Computed values

Compound	Symmetry	Functional	Remark	Formation energy per atom [eV/atom]
SnGd3C	Pm-3m	MACE-MPA-0 (machine-learned potential)	-	-0.64
GaInNi4Ti2	P4/mmm	AM05	-	-0.34
IrFe5	P4/mmm	RPA@PBEsol	doubtful: it includes the strain energy of another functional's geometry	-0.02
Al2Ag5Y	I4/mmm	r2SCAN meta-GGA	-	-0.10